Computed values

PET-OMAD-S (machine-learned potential) predicts that PdCoSe3 (No. 161) has a VRH shear modulus G of 36.38 GPa, a polycrystalline Young's modulus (Hill) of 98.51 GPa, a second-order elastic constant C11 of 176.3 GPa, a second-order elastic constant C12 of 94.50 GPa, a second-order elastic constant C13 of 94.10 GPa and a second-order elastic constant C33 of 119.0 GPa.

MACE-MPA-0 (machine-learned potential) gives AlCuSTe (No. 40) a VRH shear modulus G of 19.63 GPa, a polycrystalline Young's modulus (Hill) of 52.41 GPa, a maximum zone-centre phonon frequency ω_max of the modelled cell of 374.4 cm-1, a total-energy difference E − E(ordered I212121) of 27.91 meV atom⁻¹, a Poisson's ratio νH in the Hill approximation of 0.335 and a longitudinal wave velocity of the polycrystalline aggregate of 4.203 km s⁻¹.

PBEsol predicts that Zn4Mg2SeTe5 (No. 156) has a VRH shear modulus G of 17.84 GPa, a polycrystalline Young's modulus (Hill) of 47.44 GPa, a second-order elastic constant C11 of 74.68 GPa, a second-order elastic constant C12 of 32.24 GPa and a second-order elastic constant C13 of 29.19 GPa.

PET-OMat-S (machine-learned potential) predicts that CoRu3Hf4 (No. 47) has a VRH shear modulus G of 82.04 GPa, a polycrystalline Young's modulus (Hill) of 214.2 GPa, a Poisson's ratio νH in the Hill approximation of 0.306, a longitudinal wave velocity of the polycrystalline aggregate of 4.692 km s⁻¹, a vt (polycrystal) of 2.482 km s⁻¹ and a ΘD (elastic) of 322.7 K.